Calculated properties

- aqueous cleavage of the Si-O bond of Si(OH)2-O in the ring Si(OH)2O(Si(OH)2O)3 (a cluster model of SiO2) by water (helped by H3PO4), 3 further explicit waters, etchant at 1 mol/L, associative path: ωB97M-V/SMD//B3LYP-D4 (remark: this method missed its lab check) electronic energy of the reactant complex relative to the isolated reactants -83.3 kJ mol⁻¹, electronic energy change from the separated reactants to the first transition state (forming the Si-O bond) -27.9 kJ mol⁻¹, ΔE_el(separated reactants → intermediate adduct) -44.1 kJ mol⁻¹, electronic energy of TS2 (Si–O bond cleavage and 3 H transfers) relative to separated reactants -15.6 kJ mol⁻¹, E_el(product complex) − E_el(separated reactants) -51.4 kJ mol⁻¹
- SiC (carborundum) (space group P6_3mc), substitutional B on the C site at the Si core of the basal 90° Shockley partial dislocation, 4H polytype, Burgers vector 1/3⟨1-100⟩, line along ⟨11-20⟩, glide plane (0001), core structure: glide set, with the single-period reconstruction, one defect per 12.3 Å of line: r²SCAN distance between boron and its closest atom in the bulk, charge -1 1.91 Å, Löwdin partial charge of B in the bulk for the -1 charge state -1.15 e
- transition state for the gas-phase addition reaction MoO2Cl2 + BH3 → MoH(O)(BH2O)Cl2, singlet path, step 2 of 2: ωB97X-D3(BJ) magnitude of the imaginary wavenumber 183 cm-1, Hirshfeld group charge Q of the atoms originating from the first reactant -0.06 e
- hydroxylated rutile SnO2(110), with 4.7 terminal OH and 4.7 bridging OH per nm², reaction O-H* + SnCl4 → O-SnCl3* + HCl (first ligand exchange), 1.29 nm² cell: r2SCAN+rVV10 (remark: this method missed its lab check on barriers; a higher saddle may lie on the way; no saddle was found; sensitive to the slab's thickness) activation energy with respect to the adsorbed reactant 1.22 eV, overall activation energy, largest rise from any state to a later one, with desorption included 1.22 eV